Computed values

Compound, Symmetry, Method, Result
Mn3TeO6, R-3, r²SCAN+U, formation energy -1.8 eV per atom
Ca₅(BO₃)₃Br, C222₁, PBE0, volume 13 Å³ per atom
Ag₃PSe₄, Pmn2₁, r²SCAN+rVV10, formation energy -0.1 eV per atom
copper cadmium vanadium oxide CuCdVO₄, Cmcm, DFT-r2SCAN, formation energy -1.8 eV per atom